Computed values

| formula | space group | functional | softest optical mode frequency at q = 0 (negative if unstable) [cm⁻¹] | average electronic part of the relative permittivity | n∞ (orientational average) |
|---|---|---|---|---|---|
| Lu1 O3 Y1 | No. 11 | r²SCAN+D3(BJ) | 106.7 | 3.585 | 1.893 |